1. zinc-blende SiGe (F-43m), Ta on Si's site, an ordered alloy, charge 0, spin 1/2, about D2d symmetry, nucleus: Ge with 4 Si at 2.39 to 2.40 Å, 6.07 Å from the atom with the most spin, mean of 8 alike: PBEsol on HSE06 geometries (remark: the isotropic part lacks core polarization) isotropic ⁷³Ge hyperfine coupling a -0.19 MHz, axial ⁷³Ge hyperfine coupling b (A∥ = a + 2b) -0.12 MHz
2. diamond-cubic germanium (Fd-3m), Mn substitutional (MnGe), at the measured lattice, charge -1, spin 2, about Cs symmetry, nucleus: Ge with 4 Ge at 2.43 to 2.46 Å, 4.01 Å from the atom with the most spin, mean of 2 alike: DD-PBE0 on HSE06 geometries (remark: the isotropic part lacks core polarization) isotropic ⁷³Ge hyperfine coupling a -5.01 MHz, axial ⁷³Ge hyperfine coupling b (A∥ = a + 2b) -0.15 MHz
3. tetragonal germanium oxide, Ga-Si pair (GaGe–SiGe), charge 0, spin 1/2, about Cs symmetry, nucleus: Ge with 6 O at 1.88 to 1.93 Å, 4.29 Å from the atom with the most spin: DD-PBE0 on HSE06 geometries (remark: the isotropic part lacks core polarization) isotropic ⁷³Ge hyperfine coupling a 0.97 MHz, axial ⁷³Ge hyperfine coupling b (A∥ = a + 2b) 0.01 MHz
4. bixbyite yttrium(III) oxide, Ge-Ge pair (GeY–GeY), charge -1, spin 1/2, on the Y site with 6 O at a mean 2.28 Å and the Y site with 6 O at a mean 2.28 Å, about C1 symmetry, nucleus: Ge with 3 O at 1.78 to 1.87 Å, part of the defect and with the most spin: r2SCAN on HSE06 geometries (remark: this charge is never the stable one; the isotropic part lacks core polarization) isotropic ⁷³Ge hyperfine coupling a -769 MHz, axial ⁷³Ge hyperfine coupling b (A∥ = a + 2b) -18.3 MHz
5. alpha-gallium(III) nitride, Ge-vacancy pair (GeGa–VN), charge +1, spin 1/2, about C3v symmetry, nucleus: Ge with 3 N at 1.92 Å, part of the defect and with the most spin: r2SCAN on HSE06 geometries (remark: the isotropic part lacks core polarization) isotropic ⁷³Ge hyperfine coupling a -427 MHz, axial ⁷³Ge hyperfine coupling b (A∥ = a + 2b) -13.4 MHz
6. α-quartz SiO2 (P3221), Ge on Si's site next to interstitial Na, charge 0, spin 1/2, about C1 symmetry, nucleus: Ge with 4 O at 1.82 to 1.91 Å, part of the defect and with the most spin: DD-PBE0 on HSE06 geometries (remark: this charge is never the stable one; the isotropic part lacks core polarization) isotropic ⁷³Ge hyperfine coupling a -791 MHz, axial ⁷³Ge hyperfine coupling b (A∥ = a + 2b) -15.5 MHz
7. diamond (carbon), B-Ge pair (BC–GeC), charge 0, spin 1/2, about C3v symmetry, nucleus: Ge with 3 C at 1.78 Å and 1 B at 1.86 Å, part of the defect, 1.86 Å from the atom with the most spin: DD-PBE0 on HSE06 geometries (remark: the isotropic part lacks core polarization) isotropic ⁷³Ge hyperfine coupling a -49.3 MHz, axial ⁷³Ge hyperfine coupling b (A∥ = a + 2b) -22.9 MHz
8. monoclinic ZrO2 (P21/c), Ge on Zr's site next to Y on Zr's site, charge 0, spin 1/2, about C1 symmetry, nucleus: Ge with 6 O at 1.86 to 2.02 Å, part of the defect, 2.87 Å from the atom with the most spin: r2SCAN on HSE06 geometries (remark: a lower, rearranged state exists; the isotropic part lacks core polarization) isotropic ⁷³Ge hyperfine coupling a 5.43 MHz, axial ⁷³Ge hyperfine coupling b (A∥ = a + 2b) 0.21 MHz
9. w-aluminum nitride, Ge-Hf pair (GeAl–HfAl), charge +1, spin 1/2, about C1 symmetry, nucleus: Ge with 4 N at 1.91 to 1.94 Å, part of the defect and with the most spin: PBEsol on HSE06 geometries (remark: this charge is never the stable one; the isotropic part lacks core polarization) isotropic ⁷³Ge hyperfine coupling a -154 MHz, axial ⁷³Ge hyperfine coupling b (A∥ = a + 2b) -7.58 MHz
10. c-silicon, Au-Ge pair (AuSi–GeSi), charge 0, spin 3/2, about C3v symmetry, nucleus: Ge with 3 Si at 2.38 Å and 1 Au at 2.52 Å, part of the defect, 2.52 Å from the atom with the most spin: DD-PBE0 on HSE06 geometries (remark: the ground state is unsure; the isotropic part lacks core polarization) isotropic ⁷³Ge hyperfine coupling a -13.5 MHz, axial ⁷³Ge hyperfine coupling b (A∥ = a + 2b) -4.62 MHz